Calculated properties

Calculations on a C atom (in C8H20N2Si; bonded to 3 H and C; one of 6 alike) of reacted SiH2(NHtBu)2 (split into C8H20N2Si (on Ir) and 2 × H (on Ir)) on uncovered (111) face of iridium (adsorbed at a surface density of 0.63 × 10¹⁴ per cm²) with r²SCAN on r²SCAN+rVV10 geometries (remark: other products may be lower) yield a ground-state partial charge on C from Bader analysis of -0.03 e and a range of initial-state C 1s core-level shifts among like atoms (max − min) of 0.48 eV.

With RPBE, we obtain for diffusion of the pair of substitutional Ag and a vacancy on Al sites along the Σ5 (310)[001] symmetric tilt grain boundary in L12 Al3Sc (remark: not checked against measurements) an E_seg relative to the same defect in bulk Al3Sc (negative = bound) of -1.26 eV.

Calculations on a 3-atom rhenium cluster supported on the bare (10-10) surface of wurtzite ZnO (unreacted with the surface) with GGA-PBEsol (remark: the same calculation in r2SCAN+rVV10 missed its lab check; rests on an intact structure that is metastable against reacting with the surface; the flat form may be barely stable, or a saddle) yield an energy of the heaped or upright form relative to the flat-lying form of -0.15 eV.

Calculations on N on S's site in zinc-blende ZnS (F-43m) (net spin 0 μB at charge +1 and 1 μB at charge 0) with HSE (remark: it has rearranged away from the named sites) yield a (+1/0) charge transition level above the VBM of 0.12 eV and a (+1/0) charge transition level below the CBM of 3.26 eV.

With r²SCAN on HSE06 geometries, we obtain for a Pd substitutional on Ti in rutile titanium dioxide (No. 136) (charge +2, spin 1, about Cs symmetry, nucleus: O with 1 Pd at 1.94 Å and 2 Ti at 2.14 to 2.18 Å, with the most spin, mean of 2 alike) (remark: a lower, rearranged state exists; in a test radical the isotropic part was over 25% off the all-electron value) a ¹⁷O Fermi contact term of -40.1 MHz and an anisotropic ¹⁷O hyperfine coupling constant b (A∥ = a + 2b) of -49.6 MHz.

Calculations on the gas-phase dissociative ionization e⁻ + GaMe2(hmds) → GaMe2⁺ + hmds + 2 e⁻ (hmds: bis(trimethylsilyl)amido) with ωB97M-V//ωB97X-D3(BJ) (remark: not checked against measurements) yield a thermodynamic threshold energy at 0 K of 10.03 eV.

Calculations on the reaction Zr* + 4 F* + 3 CH3COOH(g) → Zr vacancy + ZrF(CH3COO)3(g) + 3 HF(g) at a top Zr atom (originally bonded to 6 F) on ZrF4(100) in the β phase (cell area 1.54 nm²) with ωB97M-V//r²SCAN+rVV10 (remark: r2SCAN+rVV10 missed its lab check on which materials etch) yield an overall reaction energy, normalised to the number of atoms removed of 3.66 eV.

Calculations on W-O bond breaking by HF2⁻(aq) in WO3 modeled as a WO2(OH)-OWO2OH cluster (6 added explicit waters, c(etchant) = 1 mol/L, via initial addition of the new group to the metal) with LC-ωPBE-D3(BJ)/SMD//B3LYP-D4 (remark: this method missed its lab check; includes the metal's uptake of water; the metal may hold too few waters; forms with a further bridge, which can be much lower, were left out) yield a ΔG_PC relative to isolated reactants (T = 25 °C) of -84.2 kJ/mol.

Calculations on a Ga atom (neighbours O at 1.83, 1.84 and 1.86 Å; nearest metal Ga at 3.11 Å; 2.56 Å from the defect) with the most spin in its sphere at an O vacancy holding one H (charge 0; as H on metal; the missing O was bonded to 3 Ga; nearest metals Ga at 1.6 Å, Ga at 2.2 Å, Ga at 2.6 Å, Ga at 2.8 Å and Ga at 3.1 Å) in amorphous ternary oxide containing indium and gallium in a mole ratio of 1 to 2 with LAK on r²SCAN geometries (remark: a learned potential made the glass; this form is never the stable one in HSE06) yield a s-channel spin population in the atom's projector augmented-wave sphere of 0.074 electrons, a p-projected spin density integrated over the atomic PAW sphere of 0.083 electrons and a d-orbital spin population in the atom's PAW sphere of 0.008 electrons.

Calculations on an O atom (bonded to 1 In and 3 Zn; 2.93 Å from the defect) at an O vacancy holding one H (charge -1; as H on metal; the missing O was bonded to 3 In and 1 Zn; nearest metals In at 2.0 Å, Zn at 2.4 Å, In at 2.4 Å, In at 2.5 Å and Zn at 2.9 Å) in a-InGaZnO (In:Ga:Zn = 2:1:3) with HSE06 on r²SCAN geometries (remark: such values missed their lab check; a learned potential made the glass; metals trap two of the electrons, and in HSE06 such forms are almost never as stable as charge +1; includes a lasting rearrangement of the glass) yield a ¹⁷O quadrupolar coupling constant C_Q of 2.90 MHz.

With harmonic transition-state theory on RPBE//rev-vdW-DF2, we obtain for the reaction Rh(MeCp)(chd)* → Rh(cyclo[C(CH2)CHCHCHCH])(chd)* + H* on Rh(111) precovered with 10.2 H per nm² (1.57 nm² cell, chd: 1,3-cyclohexadiene) (remark: any barrier to entering the layer is left out; may be too fast, as any rise to the separated fragments isn't counted) a log10 of the reactive sticking coefficient at 300 °C, neglecting site blocking by the layer of -15.0.

Calculations on the reaction O-H* + SiH3(NiPr2) → O-SiH3* + HNiPr2 (first ligand exchange) on dried amorphous SiO2, with strained, exposed Si and 1.4 free OH per nm² (1.45 nm² cell) with RPBE//r²SCAN+rVV10 (remark: not checked against measurements; a more strongly bound state lies off this path; may bind too strongly, as part of the slab is held; one patch of a glass that a learned potential made; the gas binds more strongly elsewhere, from where a barrier would be higher) yield a ΔE_ads of the pre-reaction complex (negative when bound) of 0.52 eV.

Calculations on the reaction Co(iPr-amd)2* → Co(CH3CH(CH3)NC(CH2)NCH(CH3)CH3)(iPr-amd)* + H* on Si-terminated CoSi2(111) precovered with 0.7 iPr-amd per nm² (1.49 nm² cell, iPr-amd: N,N'-diisopropylacetamidinate) with optB88-vdW//rev-vdW-DF2 (remark: the same calculation in rev-vdW-DF2 missed its lab check on clean surfaces' barriers; the barrier may be far too high, as the path may not begin at the reactant's lowest pose; the clean surface was searched harder than the layer; it binds differently on the clean surface) yield a ΔE_TS relative to the clean surface (gas-phase reference for both) of 1.62 eV.

Calculations on the reaction Si-O + HF → Si-F + H-O of one molecule with one Si-O bond in glassy CaMgSi2O6 (for a representative 1.67 Å bond between the Si under attack (bound to 4 O) and the leaving-group O (bound to 2 Si and 1 Ca, at 88° and 111° to the bond)) with r²SCAN+rVV10 (remark: a learned potential made the glass) yield a calculated zone-centre energy gap of the cell prior to the molecule's arrival of 4.73 eV, a calculated reactant-state energy gap of the cell at the Gamma point (molecule alongside) of 4.72 eV, a calculated electronic gap of the cell at k = 0 in the transition state (TS) of 4.75 eV and a calculated Γ–Γ gap of the periodic cell in the product configuration of 4.77 eV.

Calculations on an H atom (neighbours Ga at 1.73 Å (which has 4 O), In at 2.04 Å (5 O); nearest O at 2.60 and 2.83 Å) at an O vacancy holding two H (charge +2; as one H on metal and a hydroxyl; the missing O was bonded to 1 In, 1 Ga and 1 Zn; nearest metals Ga at 2.0 Å, In at 2.2 Å, Zn at 2.2 Å, Ga at 3.2 Å and Ga at 3.8 Å) in a-InGaZnO (In:Ga:Zn = 1:4:1) with HSE06 on r²SCAN geometries (remark: such values missed their lab check, which had only other elements; a learned potential made the glass) yield a ²H quadrupole coupling C_Q (eQV_zz/h) of 0.056 MHz and a η (EFG) of 0.25.

With r²SCAN, we obtain for an O atom (bonded to 4 In; 3.80 Å from the defect) at an O vacancy (charge +2; the missing O was bonded to 2 In and 2 Ga; nearest metals Ga at 2.3 Å, Ga at 2.3 Å, In at 2.4 Å, In at 2.4 Å and In at 3.6 Å) in amorphous ternary oxide containing indium and gallium in a mole ratio of 2 to 1 (remark: not checked against measurements; a learned potential made the glass; without the cell's charged background, about 0.2 eV higher per unit of positive charge; with the core hole its sign may differ) an O 1s XPS binding energy shift (initial-state approximation) referenced to the mean of all O sites in the defect-free film of -0.41 eV and an initial-state O 1s core-level shift (CLS) from the same atom's binding energy in the pristine structure of -0.08 eV.